Crystal & Space group & Case & Functional & Remark & Result \\
\hline
CaCuSn & P4/nmm, no. 129 & - & vdW-DF3-opt2 & - & N(E) within ~0.4 eV of E$_{F}$ 0.489 states/eV per atom \\
C$_{4}$MoSi$_{2}$Ti$_{5}$ & P3m1, no. 156 & neutral Ti-on-Mo antisite, supercell size: 48 atoms & HSE06 & - & N(E) within ~0.4 eV of E$_{F}$ 0.249 states/eV per atom \\
ordered NiSi$_{0.875}$Ge$_{0.125}$ & R3, no. 146 & - & OFR2 & - & N(E) within ~0.4 eV of E$_{F}$ 0.363 states/eV per atom \\
BaAu2In & R-3m & - & PBEsol & - & N(E) within ~0.4 eV of E$_{F}$ 0.532 states/eV per atom \\
Au$_{2}$Cu$_{3}$InSn$_{6}$ & Cm, no. 8 & - & HSE06 & - & N(E) within ~0.4 eV of E$_{F}$ 0.297 states/eV per atom \\
Ca3Au9Sn2 & C2/m & - & optB88-vdW & - & N(E) within ~0.4 eV of E$_{F}$ 0.374 states/eV per atom \\
V4GaC3 & P63/mmc & S substituting for C (site 1 of 2), 16.7% S & r2SCAN+rVV10 & - & N(E) within ~0.4 eV of E$_{F}$ 0.561 states/eV per atom \\
La$_{2}$NiRu$_{3}$ & R$\bar{3}$m, no. 166 & - & r²SCAN & - & N(E) within ~0.4 eV of E$_{F}$ 0.849 states/eV per atom \\
FeNi2O4 & Fd-3m & Mg substituting for Ni, 25% Mg & TPSS & - & N(E) within ~0.4 eV of E$_{F}$ 0.571 states/eV per atom; spin polarization near the Fermi level -2.38 %; total magnetization of the cell 11.05 μ_B; highest spin magnetic moment among all atomic sites 3.629 μ_B \\
Sn3Ge2Si7 & Cm & Ga substituting for Ge (next to 4 Si), 1 in 6 & r2SCAN+SOC & - & N(E) within ~0.4 eV of E$_{F}$ 0.073 states/eV per atom \\
AlFeHfPd & I$\bar{4}$m2, no. 119 & Pb substitutional on Al, 1 of 8 replaced & r²SCAN & - & N(E) within ~0.4 eV of E$_{F}$ 0.570 states/eV per atom; total magnetization of the cell 0.000 μ_B; highest spin magnetic moment among all atomic sites 2.049 μ_B \\
CoHf$_{4}$Ru & P4/mmm, no. 123 & - & r²SCAN & - & N(E) within ~0.4 eV of E$_{F}$ 0.883 states/eV per atom; spin polarization near the Fermi level -3.37 %; highest spin magnetic moment among all atomic sites 1.422 μ_B \\
Rh$_{3}$Ti$_{5}$ & P6$_{3}$/mcm, no. 193 & - & HSE06 & - & N(E) within ~0.4 eV of E$_{F}$ 0.861 states/eV per atom \\
SnTi$_{3}$ & Pm$\bar{3}$m, no. 221 & Hf substitutional on Sn, 1 of 8 replaced & r²SCAN & - & N(E) within ~0.4 eV of E$_{F}$ 1.292 states/eV per atom \\
Ir$_{2}$NbRh & P4/mmm, no. 123 & Zr substitutional on Nb, 1 of 8 replaced & PBEsol & - & N(E) within ~0.4 eV of E$_{F}$ 0.484 states/eV per atom \\
Ni3Au3Te8 & R-3m & Cu substituting for Au (6-fold site), 1 in 6 & SOGGA & - & N(E) within ~0.4 eV of E$_{F}$ 0.609 states/eV per atom \\
Ba$_{2}$NiP & R3m, no. 160 & Sr substitutional on Ba (site 2 of 2), 1 of 14 replaced & vdW-DF-cx & - & N(E) within ~0.4 eV of E$_{F}$ 0.605 states/eV per atom \\
RhSn$_{2}$ & I4/mcm, no. 140 & Ga substitutional on Sn, 1 of 16 replaced & r2SCAN+rVV10+SOC & - & N(E) within ~0.4 eV of E$_{F}$ 0.362 states/eV per atom \\
Sb8Se3 & C2/m & - & HSE06+D3(BJ) & - & N(E) within ~0.4 eV of E$_{F}$ 0.120 states/eV per atom \\
CaAu5 & P6/mmm & - & PBEsol & doubtful & N(E) within ~0.4 eV of E$_{F}$ 0.374 states/eV per atom \\
Ba4RhO & P2/m & - & HSE06 & - & N(E) within ~0.4 eV of E$_{F}$ 0.502 states/eV per atom \\
AgNi$_{4}$Zr & F$\bar{4}$3m, no. 216 & - & HSE12 & - & N(E) within ~0.4 eV of E$_{F}$ 0.369 states/eV per atom \\
Y3AgIn3Ge2 & P31m & neutral In vacancy, 27-atom cell & PBEsol & - & N(E) within ~0.4 eV of E$_{F}$ 0.495 states/eV per atom \\
InIrNiSc & F$\bar{4}$3m, no. 216 & neutral Ni-on-Sc antisite, supercell size: 32 atoms & optB88-vdW & - & N(E) within ~0.4 eV of E$_{F}$ 0.618 states/eV per atom \\